First-principles data

At the SCAN+rVV10 level, monoclinic C₁₆H₁₀HgN₄S₄ in C2, monoclinic (remark: doubtful: it includes the strain energy of another functional's geometry) shows a ΔE_f of 0.0 eV atom⁻¹.

At the optB88-vdW level, rhombohedral Mn₂NiMoO₆ in R3, rhombohedral (remark: doubtful) shows a magnetic moment of 0.8 μ_B/atom.

According to GGA-PBEsol, hexagonal Ni₇Au₂ in P6̄2m, hexagonal has a ρ of 12.16 g/cm^3, a mean nearest-neighbour (NN) spacing of 2.414 Å, a unit-cell edge length a of 7.024 Å, a c-axis length of 2.573 Å and a mean Au-site bond distance (CN = 11) of 2.605 Å.

At the rVV10 level, triclinic C₄H₁₆B₅NO₁₁ in P1, triclinic ((001) plane strained biaxially by +1.5%, remaining dimensions unchanged) (remark: doubtful: the cell isn't fully relaxed) shows a computed energy band gap of 5.2 eV.

According to GGA-PBEsol, hexagonal Mn₃Ge in P6₃/mmc, hexagonal has a magnetic moment of 1.1 μ_B/atom. As measured, Mn3Ge (D0_22, I4/mmm) has a saturation moment per atom of 0.23 μB (298 K, composition Mn3.4Ge).

At the r²SCAN level, orthorhombic Mn₃Cu in Pmmn, orthorhombic (-2.25% strain along [001], no Poisson relaxation) (remark: doubtful) shows an electronic DOS in a window of about ±0.2 eV centered on the Fermi energy of 0.839 states/eV per atom, a spin polarisation in the vicinity of the Fermi level of -34.11 % and a largest local magnetic moment (spin contribution) of 2.685 μ_B.

At the rigid-ion Morse (force field) level, triclinic CaZrSiGeO₇ in P1, triclinic (under biaxial strain of -0.8% in the (001) plane) shows an energy relative to the unstrained structure of 1.303 meV/atom and an average in-plane normal stress (+ tensile, − compressive) of -2.004 GPa.

At the rVV10 level, laitakarite (Bi₄Se₃) in R3̄m, rhombohedral (ε_[112̄0] = +2.4%, uniaxial) shows an energy relative to the unstrained structure of 2.431 meV/atom and a uniaxial stress σ (positive in tension) of 1.051 GPa.

At the r²SCAN level, monoclinic Mn₃IrRhTe₈ in Cm, monoclinic (at 4 gigapascals) (remark: doubtful: it relaxed to a cell whose proportions differ from the given one's by over 8%) shows a V/N of 24 Å³/atom.

According to r²SCAN, rhombohedral Sc₃VRu₄ in R3̄m, rhombohedral (under biaxial strain of -1.5% in the (0001) plane) has a strain perpendicular to the (0001) plane of 1.602 %.

According to AM05, monoclinic ordered PtSSe₀.₅Te₀.₅ in P2₁/m, monoclinic has an electronic DOS in a window of about ±0.4 eV centered on the Fermi energy of 0.278 states/eV per atom.

According to HSE06+D3, orthorhombic CCl₂F₂ in Fdd2, orthorhombic (at 1 gigapascals) has a V/N of 18 Å³/atom.

At the PBEsol+SOC level, tetragonal FeSi₂ in I4/mmm, tetragonal (remark: doubtful: it includes the strain energy of another functional's geometry) shows a relative energy E_rel (reference: Cmce structure) of 289.4 meV/atom.

According to HSE06+D3, HfS2Br2 in C2/m has a V/N of 27 Å³/atom.

According to HSE, FeInF6 in R-3m (remark: not the ground state) has a V/N of 11 Å³/atom.

According to GGA-PBEsol, SrIr3Al2 in P6/mmm (remark: without LO-TO splitting) has an ω_max(Γ) of 414 cm-1.

According to GGA-PBEsol, tetragonal ordered Hf₀.₇₅Zr₀.₂₅O₂ in P4̄2m, tetragonal (remark: without LO-TO splitting) has an ω_max(Γ) of 718 cm-1.

According to HSE, tetragonal ordered CuGa₀.₅Al₀.₅S₂ in I4̄, tetragonal (ε_[110] = +1.5%, uniaxial) has a computed energy band gap of 2.6 eV.

According to r²SCAN, MgHg2ZnTe4 in P-4m2 has a second-order elastic constant C13 of 35.04 GPa, a second-order elastic constant C33 of 53.80 GPa, a second-order elastic constant C44 of 21.10 GPa, a Poisson's ratio (Hill) of 0.333, a longitudinal acoustic velocity (polycrystalline average) of 3.154 km s⁻¹ and an aggregate shear-wave velocity V_S of 1.577 km s⁻¹.

According to rVV10, trigonal TaPt₃S₃Se₅ in P3m1, trigonal has a V/N of 21 Å³/atom.

At the GGA-PBEsol level, U3Si2Ge2 in I4/mmm shows a V/N of 19 Å³/atom.

According to SCAN+rVV10, orthorhombic Li₂HgGeS₂Se₂ in Fmm2, orthorhombic (under biaxial strain of -1% in the (001) plane) has a computed energy band gap of 1.5 eV.

According to EV93, monoclinic Na₃Mn₂BiO₆ in C2, monoclinic ((001) plane strained biaxially by +2.25%, remaining dimensions unchanged) has a largest local magnetic moment (spin contribution) of 3.604 μ_B.

According to r²SCAN, tetragonal ScTiPd₆ in P4/mmm, tetragonal (under biaxial strain of -1% in the (001) plane) has a computed energy band gap of 0.0 eV.

According to HSE, cubic HfO₂ has a computed energy band gap of 5.4 eV. Experimentally, HfO2 (monoclinic, P21/c) has a band gap of 5.8 eV.

At the MS-B86bl level, rhombohedral YAgO₃ in R3̄c, rhombohedral shows an electronic DOS in a window of about ±0.2 eV centered on the Fermi energy of 0.193 states/eV per atom.

According to HSE, rhombohedral Be₃HgZn₃Se₇ in R3m, rhombohedral (same cell size and shape as Be₃HgZn₃S₇) has a mean nearest-neighbour (NN) spacing of 2.213 Å and a mean first-shell distance ⟨R⟩ for the Se site of 2.259 Å.

At the r²SCAN level, tetragonal LaAu₂ZnSb in P4/nmm, tetragonal shows a computed energy band gap of 0.0 eV.

At the evGW0@r2SCAN level, monoclinic Ti₂ZrSnS₈ in P2/m, monoclinic (same cell size and shape as Hf₂ZrSnS₈) shows a computed E_g^dir of 1.439 eV.

According to MS-PBEl, tetragonal ScRuZn₅ in P4/mmm, tetragonal (under biaxial strain of -1.2% in the (001) plane) (remark: doubtful: the differences between the cells may be largely numerical noise or rounding) has a V/N of 17 Å³/atom.

At the DFT-LDA level, cubic NaBi₂ in Fd3̄m, cubic shows a V/N of 33 Å³/atom.

At the DFT-LDA level, tetragonal CuAlOSe in P4/nmm, tetragonal (at 1 gigapascals) shows an electronic DOS in a window of about ±0.2 eV centered on the Fermi energy of 0.249 states/eV per atom.